| Compound | System | Method | Remark | Electron-impact total ionization cross section (TICS) at 50 eV [Å²] | Electron-impact total ionization cross section (TICS) at 70 eV [Å²] | Electron-impact total ionization cross section (TICS) at 100 eV [Å²] | Electron-impact total ionization cross section (TICS) at 200 eV [Å²] | Electron-impact total ionization cross section (TICS) at 500 eV [Å²] | Electron-impact total ionization cross section (TICS) at 1000 eV [Å²] |
|---|---|---|---|---|---|---|---|---|---|
| gaseous Ni(iPr-amd) | name: (N,N'-diisopropylacetamidinato)nickel | binary-encounter-Bethe (BEB) theory on G0W0 levels//ωB97X-D3(BJ) | not checked against measurements | 30.8 | 32.8 | 32.4 | 26.6 | 16.2 | 10.1 |
| gaseous TaOI | name: iodooxotantalum | binary-encounter-Bethe (BEB) theory on G0W0 levels//ωB97X-D3(BJ) | not checked against measurements; a ground state's spin is unsure | 12.3 | 12.4 | 11.6 | 8.90 | 5.11 | 3.08 |
| gaseous Sb(NMe2)3 | name: tris(dimethylamido)antimony | binary-encounter-Bethe (BEB) theory on G0W0 levels//ωB97X-D3(BJ) | not checked against measurements | 30.0 | 31.3 | 30.1 | 23.5 | 13.6 | 8.21 |
| gaseous Ir(MeCp)2 | name: bis(methylcyclopentadienyl)iridium | binary-encounter-Bethe (BEB) theory on G0W0 levels//ωB97X-D3(BJ) | not checked against measurements | 39.2 | 40.5 | 38.8 | 30.3 | 17.6 | 10.6 |